Calculated properties

rev-vdW-DF2 run on an adlayer of SiH3 on Si-terminated tetragonal WSi2(112), 1.24 nm² cell (remark: not checked against measurements; at best metastable in rev-vdW-DF2) finished: mean formation energy per adsorbate (0.8 per nm², against SiH4(g) and H2(g)) = -0.83 eV
r2SCAN+rVV10//rev-vdW-DF2 run on SiF adlayer on the Mo(321) surface, cell cross-section 1.11 nm^2 finished: mean formation energy per adsorbate (0.9 per nm², against HF(g), SiH4(g) and H2(g)) = -3.18 eV, mean formation energy per adsorbate (3.6 per nm², against HF(g), SiH4(g) and H2(g)) = -3.08 eV, mean formation energy per adsorbate (5.4 per nm², against HF(g), SiH4(g) and H2(g)) = -2.98 eV, mean formation energy per adsorbate (7.2 per nm², against HF(g), SiH4(g) and H2(g)) = -2.86 eV, mean formation energy per adsorbate (9.0 per nm², against HF(g), SiH4(g) and H2(g)) = -2.77 eV, mean formation energy per adsorbate (10.8 per nm², against HF(g), SiH4(g) and H2(g)) = -2.69 eV
rev-vdW-DF2 run on CH adlayer on the Ir(211) surface, cell cross-section 1.09 nm^2 finished: mean formation energy per adsorbate (0.9 per nm², against CH4(g) and H2(g)) = 0.45 eV, mean formation energy per adsorbate (3.7 per nm², against CH4(g) and H2(g)) = 0.50 eV, mean formation energy per adsorbate (5.5 per nm², against CH4(g) and H2(g)) = 0.53 eV, mean formation energy per adsorbate (7.3 per nm², against CH4(g) and H2(g)) = 0.62 eV, mean formation energy per adsorbate (9.1 per nm², against CH4(g) and H2(g)) = 0.75 eV, mean formation energy per adsorbate (11.0 per nm², against CH4(g) and H2(g)) = 0.86 eV
r2SCAN+rVV10//rev-vdW-DF2 run on an adlayer of N(CH3)2 on Si-terminated NiSi2(111), 1.15 nm² cell (remark: not checked against measurements; the surface itself rearranges; a forced packing, past saturation) finished: mean formation energy per adsorbate (6.9 per nm², against CH4(g), NH3(g) and H2(g)) = 2.42 eV
r2SCAN+rVV10//rev-vdW-DF2 run on adlayer of ZrCp on Si-terminated ZrSi2(021) (axes c < a < b), cell cross-section 1.53 nm^2 (remark: not checked against measurements; lies above a mixture of thinner and denser layers in rev-vdW-DF2) finished: mean formation energy per adsorbate (4.6 per nm², against Zr(s), CH4(g) and H2(g)) = 4.43 eV
optB88-vdW//rev-vdW-DF2 run on an adlayer of SiH on Si-terminated MnP-type RhSi(011) (axes b < a < c), 1.58 nm² cell (remark: not checked against measurements; at best metastable in rev-vdW-DF2) finished: mean formation energy per adsorbate (13.9 per nm², against SiH4(g) and H2(g)) = -0.17 eV
r2SCAN+rVV10//rev-vdW-DF2 run on F/RuAl(100) adlayer system with atomic F on the Al termination, cell cross-section 1.07 nm^2 (remark: not checked against measurements; the surface itself rearranges; may include the slab's own magnetism; may be far too high, as forms that rebuild the surface were set aside) finished: mean formation energy per adsorbate (22.3 per nm², against F2(g)) = -3.97 eV
optB88-vdW//rev-vdW-DF2 run on atomic fluorine adsorbed as a layer on Co/Si-terminated CoSi₂(110), cell cross-section 1.21 nm^2 (remark: not checked against measurements; lies above a mixture of thinner and denser layers in rev-vdW-DF2) finished: mean formation energy per adsorbate (4.9 per nm², against F2(g)) = -3.83 eV
r2SCAN+rVV10//rev-vdW-DF2 run on an adlayer of atomic H on Al-terminated Al3Ta(110), 1.4 nm² cell (remark: not checked against measurements; lies above a mixture of thinner and denser layers in rev-vdW-DF2) finished: mean formation energy per adsorbate (4.3 per nm², against H2(g)) = -0.15 eV
r2SCAN+rVV10//rev-vdW-DF2 run on CHC adlayer on the Si-terminated NbSi₂ (10-12) facet, cell cross-section 1.53 nm^2 (remark: not checked against measurements; the surface itself rearranges; at best metastable in rev-vdW-DF2; lies above a mixture of thinner and denser layers in rev-vdW-DF2) finished: mean formation energy per adsorbate (11.7 per nm², against CH4(g) and H2(g)) = 3.76 eV
RPBE//rev-vdW-DF2 run on OH/C54-TiSi₂(131) adlayer (Si/Ti-terminated substrate, axes a < b < c), cell cross-section 1.11 nm^2 (remark: not checked against measurements; the surface itself rearranges; at best metastable in rev-vdW-DF2) finished: mean formation energy per adsorbate (13.6 per nm², against H2O(g) and H2(g)) = -0.46 eV, mean formation energy per adsorbate (14.5 per nm², against H2O(g) and H2(g)) = -0.42 eV, mean formation energy per adsorbate (15.4 per nm², against H2O(g) and H2(g)) = -0.30 eV
RPBE//rev-vdW-DF2 run on an adlayer of atomic I on Mo/Si-terminated tetragonal MoSi2(110), 1.25 nm² cell (remark: not checked against measurements) finished: mean formation energy per adsorbate (0.8 per nm², against I2(g)) = -1.34 eV, mean formation energy per adsorbate (1.6 per nm², against I2(g)) = -1.32 eV, mean formation energy per adsorbate (2.4 per nm², against I2(g)) = -1.28 eV, mean formation energy per adsorbate (3.2 per nm², against I2(g)) = -1.28 eV, mean formation energy per adsorbate (4.0 per nm², against I2(g)) = -1.26 eV, mean formation energy per adsorbate (4.8 per nm², against I2(g)) = -1.25 eV
optB88-vdW//rev-vdW-DF2 run on adlayer of NiCp on Ni/Si-terminated NiSi(111), cell cross-section 1.54 nm^2 (remark: not checked against measurements; at best metastable in rev-vdW-DF2; a forced packing, past saturation; lies above a mixture of thinner and denser layers in rev-vdW-DF2) finished: mean formation energy per adsorbate (4.5 per nm², against Ni(s), CH4(g) and H2(g)) = 5.11 eV
optB88-vdW//rev-vdW-DF2 run on an adlayer of Me-amd on Ni-terminated δ-Ni2Si(100) (axes b < a < c), 1.05 nm² cell, Me-amd: N,N'-dimethylacetamidinate (remark: not checked against measurements; the surface itself rearranges; a forced packing, past saturation) finished: mean formation energy per adsorbate (4.8 per nm², against CH4(g), NH3(g) and H2(g)) = 4.09 eV
rev-vdW-DF2 run on adlayer of dmap on Cu(111), 1.41 nm² cell, dmap: 1-dimethylamino-2-propoxide (remark: not checked against measurements) finished: mean formation energy per adsorbate (0.7 per nm², against CH4(g), H2O(g), NH3(g) and H2(g)) = 3.59 eV, mean formation energy per adsorbate (1.4 per nm², against CH4(g), H2O(g), NH3(g) and H2(g)) = 3.67 eV, mean formation energy per adsorbate (2.1 per nm², against CH4(g), H2O(g), NH3(g) and H2(g)) = 3.80 eV, mean formation energy per adsorbate (2.8 per nm², against CH4(g), H2O(g), NH3(g) and H2(g)) = 4.01 eV, mean formation energy per adsorbate (4.3 per nm², against CH4(g), H2O(g), NH3(g) and H2(g)) = 4.39 eV, mean formation energy per adsorbate (5.0 per nm², against CH4(g), H2O(g), NH3(g) and H2(g)) = 4.67 eV
optB88-vdW//rev-vdW-DF2 run on layer of Si adatoms on the (0001) surface of Co, cell cross-section 0.85 nm^2 (remark: not checked against measurements; at best metastable in rev-vdW-DF2) finished: mean formation energy per adsorbate (16.5 per nm², against SiH4(g) and H2(g)) = -0.45 eV